Computed values

We ran PBEsol on r2SCAN+rVV10 geometries on a free-standing (101) slab of tetragonal (P42/nmc) HfO₂ with 6 cation layers (indexed on a 3.6 × 3.6 × 5.2 Å cell, bare, doped with 1 Ce for Hf per 45 Å² cell, dopants in the outermost cation layer) (remark: not checked against measurements; the doped film is only metastable) and found that its solution energy (taking up fluorite CeO2 and giving off monoclinic HfO2) is -0.768 eV per Ce and its change on doping in the vacuum-level step (face near the dopants minus far face) is -0.41 eV.